r2SCAN+rVV10 run on CaGeTe2 (space group R-3m, rhombohedral) finished: mass of tellurium liberated in step 1 relative to initial sample mass = 34.7 %